Simulation summary

CoNiGeSi3 [R3m]
functional: SevenNet-l3i5 (machine-learned potential)
remark: without LO-TO splitting
ω_max(Γ): 363 cm^-1

As₂In₃LiTe₂ [P4̄m2]
functional: r²SCAN
remark: without LO-TO splitting
ω_max(Γ): 331 cm^-1

ordered Ga₀.₇₅Al₀.₂₅N [I4̄2m], uniaxial strain ∥ [001]: -3%
functional: r²SCAN
remark: without LO-TO splitting
ω_max(Γ): 723 cm^-1

Ag₂CuTaTe₄ [P4̄2m]
functional: vdW-DF2
remark: without LO-TO splitting
ω_max(Γ): 183 cm^-1

CuTa₂ [Fmmm]
functional: PBEsol
remark: without LO-TO splitting
ω_max(Γ): 209 cm^-1

Ca₂LaSc [P4mm]
functional: PET-OMat-S (machine-learned potential)
remark: without LO-TO splitting
ω_max(Γ): 180 cm^-1

GaNi₂Y₂ [Immm], -1.5% (001) biaxial strain
functional: PET-OMat-S (machine-learned potential)
remark: without LO-TO splitting
ω_max(Γ): 224 cm^-1

Cd2Fe3Si [R-3m]
functional: r²SCAN
remark: without LO-TO splitting
ω_max(Γ): 414 cm^-1

Al₃Hf₂Ni [R3̄m]
functional: LDA
remark: without LO-TO splitting
ω_max(Γ): 498 cm^-1

AlLiMoOs [F4̄3m]
functional: r²SCAN
remark: without LO-TO splitting
ω_max(Γ): 474 cm^-1

Pd₇Y [Fm3̄m]
functional: PBEsol
remark: without LO-TO splitting
ω_max(Γ): 217 cm^-1

AsCsHK [P3m1]
functional: LDA
remark: doubtful: it relaxed to a cell whose proportions differ from the given one's by over 8%; without LO-TO splitting
ω_max(Γ): 1818 cm^-1